Calculated properties

An O atom (bonded to 2 In and 1 Ga; 3.09 Å from the defect) at an O vacancy holding one H (charge -1; as H on metal; the missing O was bonded to 1 In, 1 Ga and 1 Zn; nearest metals In at 1.6 Å, Ga at 1.7 Å, Zn at 2.5 Å, Zn at 2.7 Å and Ga at 3.7 Å) in InGaZnO4 in the amorphous phase was studied in DFT (r2SCAN) (remark: such values missed their lab check; a learned potential made the glass; metals trap two of the electrons, and in HSE06 such forms are almost never as stable as charge +1), where its quadrupole coupling C_Q of ¹⁷O equals 4.84 MHz and its field-gradient asymmetry η equals 0.33.